DFT results

[rev-vdW-DF2] the reaction CH3CH(CH3)O* → CH3C(CH3)O* + H* on Si-terminated C54-TiSi2(111) (remark: not checked against measurements): reaction energy at infinite separation of the adsorbed species = 0.46 eV
[hybrid DFT (HSE06)] an N vacancy near the interface of SiO2 on Si3N4, 5.0 Å into the amorphous Si3N4 from interface 2, at a site bonded to 3 Si (remark: one site in one model; this method missed its lab check; includes rebonding): ΔQ (+1/-1) = 7.8 amu^½ Å
[r2SCAN+rVV10 with PBEsol's Born charges and ε∞] SrTiO₃ (perovskite, 8 f.u. cell, 6 Hf in place of Ti), single SQS cell clamped at its stress-free shape and volume, P21 space group, pseudocubic setting with a ≤ b ≤ c, one domain, T = 0 K (remark: not checked against measurements; the cell is polar, so this may be a frozen ferroelectric's response; omits the quantum motion that keeps real SrTiO3 non-polar): effective k value along a over ±1 MV/cm = 42.2, field-induced polarization along a at 1 MV/cm = 3.65 μC/cm², dielectric energy density under a field of 1 MV/cm applied along a = 1.82 J/cm³
[ωB97M-V//ωB97X-D3(BJ)] gas-phase dissociation Hf(MeCp)Me⁻ → Hf(MeCp)⁻ + CH3 (remark: not checked against measurements; a ground state's spin is unsure): D(0 K) = 3.27 eV
[HSE06 (partly with r2SCAN force constants) + T-matrix and Boltzmann transport] 3C-silicon carbide, aluminum dopant on a silicon site, q = -1, n_def = 1 × 10²⁰ cm⁻³, no scattering by free carriers (remark: the same calculation in r2SCAN missed its lab check on dopants that give free carriers; the defect's scattering is probably a little low): lattice contribution to thermal conductivity at 300 K including boundary scattering with Lb = 20 nm = 37.1 W/m·K, lattice contribution to thermal conductivity at 300 K including boundary scattering with Lb = 100 nm = 106 W/m·K, lattice contribution to thermal conductivity at 300 K including boundary scattering with Lb = 1000 nm = 249 W/m·K
[RPBE//PBE0-D3(BJ)] gas-phase reaction CH3CH2NHCH3 → CH3NH2 + C2H4 (remark: not checked against measurements): ΔH_298K of reaction = 55.5 kJ/mol
[RPBE on r2SCAN+rVV10 geometries] single Cu atom on free-standing 1L 1H-MoS₂ with one S vacancy in the upper face at ε = +6% (biaxial tension) (remark: not checked against measurements; from below, a trap on the path costs more to leave): Eb(top→bottom) through the sheet, referenced to the landing site = 1.89 eV, penetration barrier from below, relative to the landing site = 0.91 eV
[PBEsol + Landauer transport] Ni substituting for Si at the asymmetric 104° grain boundary (2 -3 5)/(-1 0 -1) in MnP-type NiSi, lowest arrangement found, 6.33 antisite atoms per nm² (remark: the same calculation in r2SCAN missed its lab check on pure metals' clean boundaries; may depend on the cell's size; may not be converged): resistance–area product (RA) = 2.61 fΩ m², mean probability of electron backscattering into the (2 3̄ 5) grain for incidence from that grain = 59.8 %, mean probability of electron backscattering into the (1̄ 0 1̄) grain for incidence from that grain = 62.8 %, ballistic Landauer conductance per unit area = 0.2349 ×10¹⁵ S/m²
[scalar-relativistic LDA] an isolated pair of neutral Ca and Tl atoms, lowest electronic state found, relative to the separate atoms (remark: not checked against measurements): V(r = 0.3 Å) = 9216.0 eV, V(r = 0.35 Å) = 6197.0 eV, V(r = 0.4 Å) = 4275.5 eV, V(r = 0.45 Å) = 3027.1 eV, V(r = 0.5 Å) = 2205.7 eV, V(r = 0.6 Å) = 1249.3 eV
[scalar-relativistic r2SCAN] an isolated pair of neutral Ne and Os atoms, lowest electronic state found, the interaction energy over the bare nuclei's repulsion (remark: not checked against measurements): screening function at an interatomic distance of 0.6 Å = 0.0332, screening function at an interatomic distance of 0.7 Å = 0.0220, screening function at an interatomic distance of 0.8 Å = 0.0150
[RPBE + defect scattering theory] CoSi2 in Fm-3m, interstitial C, having pushed one Co off its site (remark: not checked against measurements; less reliable, as a host atom has left its site): Δρ0/c in the dilute limit = 15.1 μΩ cm per at.%
[CCSD(T) with measured sublimation enthalpies] reaction Mo(CH2CHCHCH2)3(g) + 8 O2(g) → Mo(s) + CH2CHCHCH2(g) + 8 CO2(g) + 6 H2(g): reaction enthalpy ΔH at T = 298 K = -35.30 eV
[scalar-relativistic CCSD(T)] pair of neutral Ar and I atoms in vacuum, lowest state found, classical two-body scattering using the repulsive portion of V(R), COM collision energy (remark: not checked against measurements): transport cross section at 100 eV = 4.97 Å², transport cross section at 300 eV = 2.92 Å², transport cross section at 1000 eV = 1.44 Å², transport cross section at 3000 eV = 0.696 Å²
[DFT (r2SCAN)] non-crystalline In–Ga–Zn oxide with [In]:[Ga]:[Zn] = 5:1:6, Zn atom (bonded to 4 O; 3.80 Å from the defect) at interstitial H (charge -1; as H on metal; nearest metals Zn at 1.7 Å, Zn at 1.8 Å, In at 2.6 Å, In at 2.9 Å and Ga at 3.0 Å) (remark: not checked against measurements; a learned potential made the glass; usually not the lowest form at this charge; without the cell's charged background, about 0.2 eV higher per unit of positive charge; with the core hole its sign may differ): Zn 1s binding energy shift in the initial-state approximation, relative to the Zn mean in the pristine film = 0.05 eV, Zn 1s binding energy shift without final-state effects, relative to the same atom in the absence of the defect = 0.14 eV
[HSE06+rVV10 on r2SCAN+rVV10 geometries] single Pd atom on free-standing ML 1H-MoSe₂ with a pair of nearest-neighbour vacant Se columns (remark: the same calculation in r2SCAN+rVV10 missed its lab check): binding strength at the deepest site, measured from the isolated atom (positive if bound) = 3.65 eV, energy of the transition state for crossing the sheet, with the free atom as zero = -3.42 eV, energy change from an adatom on the pristine sheet to the most stable site = -1.57 eV, ETS for penetration vs. adatom on the pristine sheet = -1.35 eV
[r2SCAN+rVV10] dimerized Si(100)-(2×1) with one terminal Si-H bond per dimer atom, etch step H2O2(g) → H2O (near the surface, with no covalent bond to it) + O (on a further Si and its neighbour Si), with the surface's Si-Si parted (the first reaction of H2O2 near the Si-Si dimer bond of (*Si)2(*SiH)SiH; biaxially strained by +2%), in-plane cell area of 1.23 nm²: ZPE correction to the activation energy from the adsorbed state = -0.05 eV, ZPE(TS) − ZPE(separated reactants) = -0.02 eV, zero-point contribution to the adsorption energy of the reactant = 0.02 eV, zero-point energy correction to the reaction energy relative to the separated reactants = 0.05 eV
[r2SCAN-D4//ωB97X-D3(BJ)] gaseous WHCl⁻, sextet, anion of: chlorohydridotungsten: electronic energy of the S = 3/2 state relative to the S = 5/2 state = 0.54 eV
[detailed balance with unit sticking on optB88-vdW//rev-vdW-DF2] CH₃CHO(ads) on W(110) (remark: the same calculation in rev-vdW-DF2 missed its lab check on binding energies): log10(k_des/s⁻¹) at 200 °C = -4.6, log10(k_des/s⁻¹) at 300 °C = -0.7, log10(k_des/s⁻¹) at 400 °C = 2.0
[CCSD(T)//ωB97X-D3(BJ)] gaseous ZrF(NH2), name: amidofluorozirconium (remark: not checked against measurements): vertical detachment energy of the anion = 0.95 eV
[transition-state theory on optB88-vdW//r2SCAN+rVV10] amorphous Al₂O₃ with 7.2×10¹⁴ OH/cm², reaction C5H10F3OSi* + H* → C5H11F3OSi at a full inhibitor layer of (dimethylamino)dimethyl(3,3,3-trifluoropropyl)silane (bound by SiMe2(C2H4CF3)(NMe2) + H* → SiC5H10F3* + C2H7N; 1.8 per nm²), supercell area of 1.11 nm² (remark: r2SCAN+rVV10 missed its lab check on layers' densities and losses; one patch of a glass that a learned potential made; the slab has a lower form): log10 of the net turnover frequency in s⁻¹ at 150 °C, neglecting competing reactions = -12.9, log10 of the net turnover frequency in s⁻¹ at 250 °C, neglecting competing reactions = -6.8, log10 of the net turnover frequency in s⁻¹ at 350 °C, neglecting competing reactions = -2.6, log10 of the net turnover frequency in s⁻¹ at 450 °C, neglecting competing reactions = 0.4
[detailed balance with unit sticking on RPBE//rev-vdW-DF2] MoOCl₂ adsorbed on the Si-terminated Mo₅Si₃(110) surface (remark: the same calculation in rev-vdW-DF2 missed its lab check on binding energies): log10(k_des/s⁻¹) at 200 °C = -3.6, log10(k_des/s⁻¹) at 300 °C = 0.5, log10(k_des/s⁻¹) at 400 °C = 3.3
[harmonic transition-state theory on rev-vdW-DF2] surface reaction Si₂H₆_ads → SiH₃SiH₂_ads + H_ads on Ru(0001) with 11.8 × 10¹⁴ cm⁻² of preadsorbed Si, A = 1.02 nm² (remark: this method missed its lab check on clean surfaces' barriers; the surface itself rearranges; the layer rearranges into a lower form than its reference; the layer has a lower arrangement that the search missed): log10 kb (s⁻¹ per site, unit coverages) at 300 °C = -2.0
[binary-encounter-Bethe (BEB) theory on Hartree-Fock orbitals with an ωB97M-V threshold] gaseous Mo(CO)2(PMe3), name: dicarbonyl(trimethylphosphine)molybdenum (remark: not checked against measurements; Hartree-Fock's electronic state may differ from DFT's): maximum total EI cross section = 24.9 Å², electron energy at the ionization cross section maximum = 73 eV
[LAK + Boltzmann transport with a constant mean free path] Ir₂CaB₂ in Fddd, structure optimized with r2SCAN, axes chosen so that c > b > a (remark: the same calculation in r2SCAN missed its lab check; the mean Hall coefficient's sign depends on the scattering that is assumed; so anisotropic that a polycrystal's value can lie far from the mean): low-field Hall coefficient R0 for H ∥ a at T = 295 K = 16.9 ×10⁻¹⁰ m³/C, ordinary Hall effect (OHE) coefficient in a weak b-axis magnetic field at 295 K (negative for electrons) = 7.33 ×10⁻¹⁰ m³/C, low-field ordinary Hall coefficient RH at 295 K for B ∥ c = -10.7 ×10⁻¹⁰ m³/C, low-field ordinary Hall constant at 295 K, averaged over field directions (positive if hole-like) = 4.53 ×10⁻¹⁰ m³/C
[binary-encounter-Bethe (BEB) theory on Hartree-Fock orbitals with an ωB97M-V threshold] gaseous ZnCl(OtBu), name: (tert-butoxo)chlorozinc (remark: not checked against measurements): total electron-impact ionization cross section Q_ion(70 eV) = 17.1 Å², total electron-impact ionization cross section Q_ion(100 eV) = 17.0 Å², total electron-impact ionization cross section Q_ion(200 eV) = 14.0 Å², total electron-impact ionization cross section Q_ion(500 eV) = 8.58 Å², total electron-impact ionization cross section Q_ion(1000 eV) = 5.33 Å²
[rev-vdW-DF2//r2SCAN+rVV10] amorphous Si3N4 with 4.3 NH2 and 4.3 NH per nm², reaction N-H* + SiH3Me → N-SiH2Me* + H2 (SiH3Me = methylsilane), 1.16 nm² cell (remark: not checked against measurements; its edge-sharing tetrahedra may be unusually reactive; one patch of a glass that a learned potential made; the slab has a lower form): ΔE, separated reactants → adsorbed products = -0.79 eV, reaction energy between isolated reactants and isolated products = -0.70 eV, ΔE_des (gaseous product) = 0.09 eV
[r2SCAN+rVV10] polar orthorhombic (Pca21) Hf0.5Zr0.5O2, clamped to the polar phase's (001) plane at 0% biaxial strain, in its own lowest orientation, one quasi-random Hf16Zr16O64 cell (remark: not checked against measurements): calculated energy gap = 4.58 eV
[r2SCAN+rVV10] one K atom on defect-free freestanding single-layer 1T-SnS₂, relaxed adsorption geometry: net Bader charge of K = 0.90 e, shortest K-S distance = 3.13 Å
[ωB97M-V//ωB97X-D3(BJ)] gas-phase dissociative electron attachment e⁻ + Al(NEt2)2 → Al(NEt2) + NEt2⁻ (remark: not checked against measurements): thermochemical reaction threshold ΔE(0 K) = 1.11 eV
[HSE06-D3(BJ)//r2SCAN+rVV10] InF3(01-12), reaction In* + 3 F* + 2 C2H6(g) → In vacancy + InF(C2H5)2(g) + 2 HF(g) at a top In atom (originally bonded to 6 F), 1.17 nm² cell (remark: r2SCAN+rVV10 missed its lab check on which materials etch): overall reaction energy per atom removed = 6.08 eV
[ωB97X-D3(BJ)] the gas-phase protolysis AlCl3 + HCOOH → Al(HCOO)Cl2 + HCl: new Al–O bond length in the first product = 1.89 Å, Mayer bond order (MBO) of the newly formed Al–O bond in the first product = 1.33, Hirshfeld charge q(Al) in the first product = 0.53 e, r(H–Cl) for the bond formed in the second product = 1.28 Å, second-product Mayer bond order for the newly created H–Cl bond = 0.99
[ωB97M-V//ωB97X-D3(BJ)] gaseous Zr(NEt2)2, name: bis(diethylamido)zirconium (remark: a ground state's spin is unsure; spin-contaminated; not a one-electron transition, so may not be a spectrum's first strong band): change in cation energy upon geometry optimization from the neutral structure (cation rearranges) = -0.47 eV